DFT results

shorted FeCAP made of (001)-oriented Pca21 Hf0.5Zr0.5O2 and (111)-oriented, titanium-terminated TiN electrodes, 8 cation planes thick, ordered alloy, rock-salt TiN strained to fit the film, abrupt single-domain model, polarization counted from cubic fluorite, with 1 O removed for each outermost cation at its top interface, polarized away from the top interface | TASK on r²SCAN+rVV10 geometries (remark: not checked against measurements; the film became distorted at an interface) | normal component of the electric field within the film (negative if directed against the polarisation) -4.8 MV/cm
polar Pca2_1 ZrO2(001) slab between the (110) faces of two tungsten electrodes shorted together, abrupt single-domain model, 10 cation planes across the film, bcc W lattice-matched to the film by strain, cubic fluorite as the polarization reference | RPBE on r²SCAN+rVV10 geometries (remark: not checked against measurements) | normal component of the electric field within the film (negative if directed against the polarisation) 1.2 MV/cm